Computed values

[harmonic transition-state theory on optB88-vdW//rev-vdW-DF2] dissociation of BH2N(C(CH3)(NCH3))(CH3)* into Me-amd* and BH2* on Rh(111), Me-amd: N,N'-dimethylacetamidinate (remark: the same calculation in rev-vdW-DF2 missed its lab check on barriers; a lower, chelated state may have been missed): log10 of the forward rate constant in s⁻¹ (200 °C) = 5.8, log10 of the forward rate constant in s⁻¹ (300 °C) = 7.2, log10 of the forward rate constant in s⁻¹ (400 °C) = 8.1
[r2SCAN meta-GGA] ZrC (space group Fm-3m), Os migration by the vacancy mechanism, on Zr's site, paired with a vacancy of Zr (remark: not checked against measurements): solute-vacancy binding energy (positive if they attract) = 1.83 eV
[r2SCAN+rVV10] Si0.5Ge0.5(100) surface with OH on the dimer Si and H on the dimer Ge, in a zigzag pattern along each row, band of the rock of CH3 bonded to Si (mixed with the antisymmetric Si-C stretch of CH3 bonded to Si; the 2nd highest in wavenumber of 3 such; 2 modes per cell) at the reacting site after the step O-H* + SiMe3(NMe2) → O-SiMe3* + HNMe2, cell covering 1.2 square nanometres (remark: one random arrangement of the alloy; the product may have lower forms): share of the named motion in the band = 64 %
[LAK with a full core hole on r2SCAN geometries] amorphous indium gallium zinc oxide with an atomic ratio of In:Ga:Zn = 5:1:6, O atom (of a hydroxyl; neighbours Zn at 2.01 Å (which has 4 O), In at 2.21 Å (6 O), In at 2.22 Å (6 O); H at 0.984 Å; 0.98 Å from the defect) at interstitial H (charge +1; as a hydroxyl; nearest metals Zn at 2.4 Å, Ga at 2.5 Å, In at 2.7 Å, In at 2.7 Å and In at 3.0 Å), spectral broadening 1 eV, measured ZnO peak used as the energy calibration standard (remark: such values missed their lab check; a learned potential made the glass; includes a lasting rearrangement of the glass): onset of the O K-edge absorption (where the cross-section reaches 0.25 Mb) = 533.98 eV, centroid of the O K-edge absorption (over 528 to 548 eV) = 539.38 eV, peak energy of the O K-edge absorption (the only peak) = 539.1 eV
[HSE06 hybrid DFT] HfZrO4 (space group Pc), Rh on Hf's site, polar orthorhombic phase, Hf and Zr in alternate (001) planes, charge 0, spin 1/2, about C1 symmetry, nucleus: Zr with 7 O at 2.08 to 2.30 Å, 3.65 Å from the atom with the most spin (remark: hardly checked against measurements for such a metal; the isotropic part is numerically unsure by about 3 MHz; the isotropic part lacks core polarization): isotropic ⁹¹Zr hyperfine coupling a = -6.74 MHz
[ωB97M-V//ωB97X-D3(BJ)] gas-phase dissociative ionization e⁻ + Mn(OH)(acac) → Mn(acac) + OH⁺ + 2 e⁻, acac: acetylacetonato (remark: not checked against measurements): thermochemical threshold energy at 0 K = 17.41 eV
[HSE06 hybrid DFT] wurtzite ZnO (space group P63mc), Cu on Zn's site next to interstitial Li, charge +1, spin 1/2, about C1 symmetry, nucleus: O with 4 Zn at 1.96 to 1.98 Å, 4.87 Å from the atom with the most spin: principal ¹⁷O hyperfine value (smallest in size) = -0.64 MHz, principal ¹⁷O hyperfine value (middle in size) = -0.65 MHz, principal ¹⁷O hyperfine value (largest in size) = -2.53 MHz, core-polarization part of the isotropic ¹⁷O hyperfine coupling = 0.46 MHz
[r2SCAN meta-GGA] Al2 Cu1 (space group I4/mcm, No. 140), free-standing 0.8 nm thick (100) film, 8 atomic planes, both surfaces truncated at the Al plane 1.09 Å above the next Al plane, ordered array of 3.5 H adatoms per nm² on the upper surface, current in the [010] direction at 300 K (remark: not checked against measurements): ballistic conductance per width = 7.49 G₀/nm, ballistic conductance per cross-sectional area = 0.726 ×10¹⁵ S/m², ratio to the bulk's ballistic conductance per area = 0.782, ratio to the bulk's conductivity (at the same constant relaxation time) = 0.604, ratio to the clean film's ballistic conductance (along the same crystal direction) = 0.969
[PBEsol on r2SCAN geometries] NbSi2 (space group P6222), Ge on Si's site, rich limits set by the pure elements or spontaneous vacancies, ignoring other compounds (remark: not checked against measurements): solution energy (Nb-rich, Ge from bulk Ge) = -0.57 eV, solution energy (Si-rich, Ge from bulk Ge) = 0.42 eV
[HSE06 ΔSCF on r2SCAN+rVV10 geometries] β-phase Ga2O3 (010) facet with a hydroxyl layer of 5.8 terminally bound and 5.8 bridge-bonded OH per nm², F atom (in C2F3O2; bonded to C; one of 3 alike) of the adsorbed product of the step OH* + CF3COOH → O2CCF3* + H2O, surface coverage 0.73 nm⁻² (remark: its lab check passed, but had no case like this; the product may have lower forms): core-level F 1s binding energy (from the vacuum level of the adsorbate-free surface, calibrated to one measured line) = 693.42 eV
[PBEsol ΔSCF on r2SCAN+rVV10 geometries] clean (110) surface of InP, surface In atom (bonded to 3 P, and to N of the adsorbate; 0.3 Å below the adsorbate-free surface's top heavy atom) beside intact adsorbed SiMe3(NMe2), surface coverage 0.68 nm⁻² (remark: its lab check passed, but had no case like this; its calibration, in a metal, may not carry over): core-level In 3d5/2 binding energy (from the vacuum level of the adsorbate-free surface, calibrated to one measured line) = 449.16 eV
[r2SCAN meta-GGA] amorphous indium gallium zinc oxide with an atomic ratio of In:Ga:Zn = 2:1:2, O atom (bonded to 1 In, 1 Ga and 2 Zn; 3.72 Å from the defect) at interstitial H (charge +1; as a hydroxyl; nearest metals Zn at 2.3 Å, Ga at 2.5 Å, Zn at 2.5 Å, In at 2.7 Å and Ga at 2.9 Å) (remark: not checked against measurements; a learned potential made the glass; without the cell's charged background, about 0.2 eV higher per unit of positive charge; with the core hole its sign may differ): initial-state O 1s binding-energy shift (relative to its element's mean in the defect-free film) = 0.42 eV, initial-state O 1s binding-energy shift (relative to the same atom without the defect) = -0.03 eV
[r2SCAN+rVV10 on r2SCAN geometries] an extra La atom in amorphous GeO2, mean over cells' lowest sites (remark: not checked against measurements; a learned potential made the glass; charge or spin leaves the guest in some cells): transition level above valence band (+1/0) = 3.71 eV
[harmonic transition-state theory on optB88-vdW//rev-vdW-DF2] the reaction RuCl2(CO)3* → RuCl(CO)3* + Cl* on Ru(0001) precovered with 7.9 O per nm², 1.02 nm² cell (remark: the same calculation in rev-vdW-DF2 missed its lab check on clean surfaces' barriers; the barrier may be too high, as the path starts above the reactants' lowest state; may be too fast, as any rise to the separated fragments isn't counted): log10 of the forward rate constant in s⁻¹ (200 °C) = 5.2, log10 of the forward rate constant in s⁻¹ (300 °C) = 6.5, log10 of the forward rate constant in s⁻¹ (400 °C) = 7.3, log10 of the reaction probability per collision from the gas (300 °C, if the layer doesn't block it) = 0.0
[CCSD(T)//ωB97X-D3(BJ)] gas-phase insertion reaction of SiHCl with SiF4 giving SiHClFSiF3: reaction enthalpy at 298 K = -147.4 kJ/mol
[r2SCAN meta-GGA] amorphous indium gallium zinc oxide with an atomic ratio of In:Ga:Zn = 1:4:1, O atom (bonded to 2 Ga and 1 Zn; 3.66 Å from the defect) at interstitial H (charge +1; as a hydroxyl; nearest metals Ga at 2.3 Å, Ga at 2.4 Å, Zn at 2.5 Å, Zn at 2.6 Å and Ga at 3.1 Å) (remark: not checked against measurements; a learned potential made the glass; without the cell's charged background, about 0.2 eV higher per unit of positive charge; with the core hole its sign may differ): initial-state O 1s binding-energy shift (relative to its element's mean in the defect-free film) = -0.07 eV, initial-state O 1s binding-energy shift (relative to the same atom without the defect) = 0.14 eV